Simulation summary

[B3LYP-D4/C-PCM with no outer waters] [Cu(NO3)(H2O)3] dissolved in water, tetrahedral, singlet, ligand bound by 1 O; ligand, in any protonation state: nitrate: bond length r(O-H) at the H bearing the most positive charge = 0.971 Å, ZPE = 228.2 kJ/mol, number of atoms directly bonded to the copper atom = 4
[r2SCAN+rVV10] (2×1)-reconstructed Ge(100) surface with each dimer capped by one OH and one H and all OH on the same side of the row, band of the torsion of CH3 bonded to C (mixed with the skeletal bend at N bonded to two C and Hf; 2 modes per cell) at the reacting site after the step O-H* + Hf(NEtMe)4 → O-Hf(NEtMe)3* + HNEtMe, in-plane cell area of 1.3 nm² (remark: not checked against measurements; this method's intensities are noisy on Si and Ge, and weak ones by twofold or more; the product may have lower forms): IR intensity per cell with the field normal to the surface = 3.7 km/mol